Within DFT (PBEsol), the (11-20) surface of Al2AsSb [R3m] (12.7 Å film) is found to have a calculated smallest valence-to-conduction band gap at the same k-point of 1.149 eV.
Within HSE06@PBE, a sheet of IrBr3 [C2/m] (1 layer) is found to have a calculated smallest valence-to-conduction band gap at the same k-point of 3.153 eV.